Calculated properties

Q: What does rev-vdW-DF2 with spin-orbit coupling give for a 6-layer stack of H-MoTe2 in AbA BcB AbA BcB AbA BcB stacking (sites lettered from the bottom, anions in capitals) (remark: not checked against measurements)?
A: The fraction of the CBM state localized on layer 5 from the bottom is 20 % and the fraction of the CBM state localized on layer 6 from the bottom is 6 %.